DFT results

Q: What does r2SCAN meta-GGA give for AcLi<sub>2</sub>NaP<sub>2</sub> in P-3m1, No. 164?
A: The formation energy is -1.07 eV/atom.

Task: estimate the r2SCAN meta-GGA result for dinickel boride (Ni<sub>2</sub>B) in I4/mcm, No. 140 (-1.2% [001] uniaxial strain).
Answer: mean transverse strain 0.338 %

Q: What does DFT-LDA give for Ba3SrN4Br2 in P1?
A: The volume is 22.3 Å³/atom.

Task: estimate the r2SCAN+D3(BJ)-ATM result for PdPt5Ag2 in Immm.
Answer: formation energy -0.03 eV/atom

Q: What does r2SCAN+D3(BJ) give for AlGaBAs<sub>3</sub> in P3m1, No. 156?
A: The formation energy is -0.18 eV/atom.

Task: estimate the DFT (PBEsol) result for Au<sub>4</sub>ScY in C2/m, No. 12.
Answer: bulk modulus 125 GPa

Q: What does HSE06 hybrid DFT give for PdSr<sub>2</sub> in I4/mmm, No. 139?
A: The elastic constant C13 is 9.01 GPa, the elastic constant C33 is 37.50 GPa, the elastic constant C44 is 8.77 GPa, the Poisson's ratio (Hill average) is 0.275, the longitudinal speed of sound in a polycrystal is 2.936 km/s and the transverse speed of sound in a polycrystal is 1.636 km/s.

Task: estimate the r2SCAN meta-GGA result for TiSi4C5 in P3m1.
Answer: calculated band gap 1.23 eV